{"formula": "hydroxylated α-cristobalite SiO₂(101) with 4.9 single silanols per nm²", "case": "reaction O-SiMe2(NMe2)* + H2O2 → O-SiMe2(OOH)* + HNMe2 (co-reactant's ligand exchange; following O-H* + SiMe2(NMe2)2 → O-SiMe2(NMe2)* + HNMe2; the grafted Si is bonded to one O of the surface), 1.63 nm² slab cell", "xc": "ωB97M-V//r2SCAN+rVV10 with a CCSD(T) cluster correction", "remark": "not checked against measurements", "E_ads before reaction (negative = bound) [eV]": -0.69, "reaction energy from separated reactants to separated products [eV]": -0.32, "product-complex energy relative to the separated reactants (products adsorbed, not yet desorbed) [eV]": -1.25, "product desorption energy [eV]": 0.93}
{"formula": "AlN(0001̄)-(2×2)-Al_ad, clean surface", "case": "reaction SiH4(g) → SiH3* + H* (dissociative adsorption; SiH3 goes to the Al adatom and H to the N rest atom) at an adatom and the nearest rest atom (bare Al and bare N), 1.00 nm² slab cell", "xc": "r2SCAN+rVV10", "remark": "not checked against measurements", "E_ads before reaction (negative = bound) [eV]": -0.66, "ΔE_rxn from the separated reactants to the product [eV]": -2.61, "reaction energy ΔE, separated reactants → product, at the most favorable site found [eV]": -3.06}
{"formula": "β-Si₃N₄ (0001) slab with 6.0 surface NH₂ and 6.0 surface NH per square nanometer", "case": "etch step (*N)2(*NH)Si(NH2) + SF4(g) → (*N)2(*NH)SiF + SF3(NH2)(g) (SF4 replacing NH2), lateral cell area of 1.50 nm²", "xc": "RPBE//r2SCAN+rVV10", "remark": "not checked against measurements", "E_ads before reaction (negative = bound) [eV]": -0.08, "reaction energy from the separated reactants to the separated products [eV]": -1.56, "final-state energy before desorption, relative to the separated reactants [eV]": -1.61, "E_des of the gaseous product [eV]": 0.05}
{"formula": "F-terminated m-HfO₂(1̄11) (18.3 F nm⁻²)", "case": "ligand transfer F* + AlCl(CH3)2 → CH3* + AlFCl(CH3), which hands CH3 to a top Hf atom (originally bonded to 5 F and 3 O; already with 2 CH3 in place of as many F), lateral cell area of 1.31 nm²", "xc": "rev-vdW-DF2//r2SCAN+rVV10", "remark": "not checked against measurements; the starting surface has a lower form; the surface is metastable, as it has a lower form", "E_ads before reaction (negative = bound) [eV]": -1.12}
{"formula": "clean Si₀.₅Ge₀.₅(001)-(2×1) surface, pseudomorphically strained to Si (−2.0% strain)", "case": "reaction SiH4(g) → SiH3* + H* (dissociative adsorption; SiH3 goes to the Si atom and H to the Ge atom) at the two atoms of one dimer (bare Si and bare Ge), 2.36 nm² slab cell", "xc": "r2SCAN+rVV10", "remark": "not checked against measurements; one random arrangement of the alloy", "E_ads before reaction (negative = bound) [eV]": -0.35, "ΔE_rxn from the separated reactants to the product [eV]": -1.89}
{"formula": "Si(100)-(2×1), with one H on each dimer atom", "case": "etch step (*O)(*Si)(*SiH)SiF + HF(g) → (*O)(*Si)SiF2 + *SiH2 (HF breaking the Si-Si dimer bond; O inserted in one of its back bonds), 1.18 nm² cell", "xc": "rev-vdW-DF2//r2SCAN+rVV10", "remark": "not checked against measurements", "E_ads before reaction (negative = bound) [eV]": -0.32, "ΔE from the separated reactants to the product [eV]": -1.74}
{"formula": "Ge(100)-(2×1):H, one H per surface dimer atom", "case": "reaction Ge-H* + MoO2Cl2 → Ge-MoO2Cl* + HCl (ligand exchange on a hydrogen-ended surface), 1.28 nm² slab cell", "xc": "r2SCAN+rVV10", "remark": "not checked against measurements", "E_ads before reaction (negative = bound) [eV]": -0.48, "reaction energy from separated reactants to separated products [eV]": 0.44, "product-complex energy relative to the separated reactants (products adsorbed, not yet desorbed) [eV]": 0.18, "product desorption energy [eV]": 0.25}
{"formula": "pristine Pd(111) surface", "case": "etch step CH3Cl(g) → CH3 (on 1 Pd) + Cl (on 3 Pd) (CH3Cl breaking its C-Cl bond), lateral cell area of 1.05 nm²", "xc": "rev-vdW-DF2//r2SCAN+rVV10", "remark": "not checked against measurements; its electronic state is in doubt", "E_ads before reaction (negative = bound) [eV]": -0.52, "ΔE from the separated reactants to the product [eV]": -1.27}
{"formula": "pristine Ir(111) surface", "case": "reaction AlCl3 → AlCl2* + Cl* (dissociative adsorption), 1.02 nm² slab cell", "xc": "r2SCAN+rVV10", "remark": "not checked against measurements", "E_ads before reaction (negative = bound) [eV]": -2.27, "ΔE_rxn from the separated reactants to the product [eV]": -2.05, "reaction energy ΔE, separated reactants → product, at the most favorable site found [eV]": -2.26}
{"formula": "bare (001) surface of monoclinic WO₃", "case": "ligand transfer O* + SOCl2 → O-SOCl* + Cl*, which hands Cl to a top W atom (originally bonded to 5 O), lateral cell area of 1.08 nm²", "xc": "ωB97M-V//r2SCAN+rVV10", "remark": "not checked against measurements", "E_ads before reaction (negative = bound) [eV]": -0.98, "ΔE_rxn (separated reactants → product, most favourable site found) [eV]": -1.09}
{"formula": "hydroxylated α-Al₂O₃(0001) with 15.3 bridging OH/nm²", "case": "reaction (O)2AlMe* + H2O → (O)2Al(OH)* + CH4 (co-reactant's ligand exchange; following O-H* + AlMe3 → O-AlMe2* + CH4 and then O-H* + O-AlMe2* → (O)2AlMe* + CH4; the grafted Al is bonded to one Al, two O and one OH of the surface), 1.37 nm² slab cell", "xc": "HSE06-D3(BJ)//r2SCAN+rVV10", "remark": "not checked against measurements", "E_ads before reaction (negative = bound) [eV]": -0.65, "reaction energy from separated reactants to separated products [eV]": -0.87, "energy of reaction from isolated reactants to isolated products, at the best site identified [eV]": -1.31, "product-complex energy relative to the separated reactants (products adsorbed, not yet desorbed) [eV]": -1.05, "product desorption energy [eV]": 0.18}
{"formula": "CoSi₂(111) (clean, Si-Co-Si termination)", "case": "etch step CH3Cl(g) → CH3 (on 1 Si) + Cl (on 1 Si) (CH3Cl breaking its C-Cl bond), lateral cell area of 1.10 nm²", "xc": "RPBE//r2SCAN+rVV10", "remark": "not checked against measurements", "E_ads before reaction (negative = bound) [eV]": 0.25, "ΔE from the separated reactants to the product [eV]": -1.00}
{"formula": "+3.0% in-plane-strained GaN(101̄0) with no spectator adsorbates", "case": "reaction NH3(g) + CH3* → NH2* + CH4(g) (exchange with a surface group; the molecule's H atom bonds to the surface group's C atom, and the rest of the molecule stays on the surface) at a surface Ga atom, with an H-terminated N neighbour, 1.40 nm² supercell", "xc": "r2SCAN+rVV10", "remark": "not checked against measurements", "E_ads before reaction (negative = bound) [eV]": -1.60, "reaction energy from separated reactants to separated products [eV]": 0.08, "product-complex energy relative to the separated reactants (products adsorbed, not yet desorbed) [eV]": -0.27, "product desorption energy [eV]": 0.35}
{"formula": "bare Ru(0001)", "case": "reaction SiMe3(NMe2) → SiMe3* + NMe2* (dissociative adsorption), 1.01 nm² cell", "xc": "RPBE//r2SCAN+rVV10", "remark": "not checked against measurements", "E_ads before reaction (negative = bound) [eV]": 0.72, "ΔE_rxn from the separated reactants to the product [eV]": 0.26}
{"formula": "bare Si(001)-2×1 surface with one Sb atom buried just below the reaction site", "case": "reaction BH3(g) → BH2* + H* (dissociative adsorption) at the two atoms of one dimer (bare Si and bare Si), 2.36 nm² slab cell", "xc": "r2SCAN+rVV10", "remark": "not checked against measurements", "E_ads before reaction (negative = bound) [eV]": -2.04, "ΔE_rxn from the separated reactants to the product [eV]": -1.97}
{"formula": "clean α-MoO₃(010)", "case": "ligand transfer O* + CCl4 → O-CCl3* + Cl*, which hands Cl to a top Mo atom (originally bonded to 6 O), lateral cell area of 1.29 nm²", "xc": "ωB97M-V//r2SCAN+rVV10", "remark": "not checked against measurements; the slab may be too thin", "E_ads before reaction (negative = bound) [eV]": -0.30, "ΔE from the separated reactants to the product [eV]": 0.48}
{"formula": "(111) surface of diamond covered with hydrogen except at the reaction site", "case": "reaction C2H4(g) → C2H4* (addition to dangling bonds; one C atom bonds to the bare site) at a bare C atom, with an H-terminated C neighbour, 0.88 nm² supercell", "xc": "RPBE//r2SCAN+rVV10", "remark": "not checked against measurements", "E_ads before reaction (negative = bound) [eV]": 0.14, "ΔE_rxn from the separated reactants to the product [eV]": 0.33}
{"formula": "clean Si(001)-2×1, with one Ga atom just under the site", "case": "reaction SiH4(g) → SiH3* + H* (dissociative adsorption) at the two atoms of one dimer (bare Si and bare Si), 2.36 nm² cell", "xc": "r2SCAN+rVV10", "remark": "not checked against measurements", "E_ads before reaction (negative = bound) [eV]": -0.40, "ΔE_rxn from the separated reactants to the product [eV]": -2.24}
{"formula": "bare anatase TiO2(101)", "case": "etch step Cl2(g) → Cl (on 1 O) + Cl (on 1 Ti) (Cl2 breaking its Cl-Cl bond), 1.16 nm² cell", "xc": "RPBE//r2SCAN+rVV10", "remark": "not checked against measurements", "E_ads before reaction (negative = bound) [eV]": 0.14, "ΔE from the separated reactants to the product [eV]": 0.69}
{"formula": "bare 4H-SiC(11-20)", "case": "etch step CH3F(g) → CH3 (on 1 Si) + F (on 1 Si) (CH3F breaking its C-F bond), lateral cell area of 1.07 nm²", "xc": "RPBE//r2SCAN+rVV10", "remark": "not checked against measurements", "E_ads before reaction (negative = bound) [eV]": -0.11}
{"formula": "OH- and H-covered GaAs(110), each outermost Ga bearing one OH and each outermost As one H", "case": "reaction O-H* + MoO2Cl2 → O-MoO2Cl* + HCl (first ligand exchange), 1.35 nm² slab cell", "xc": "r2SCAN+rVV10", "remark": "not checked against measurements", "E_ads before reaction (negative = bound) [eV]": -1.29, "reaction energy from separated reactants to separated products [eV]": -0.44, "energy of reaction from isolated reactants to isolated products, at the best site identified [eV]": -0.59, "product-complex energy relative to the separated reactants (products adsorbed, not yet desorbed) [eV]": -0.69, "product desorption energy [eV]": 0.25}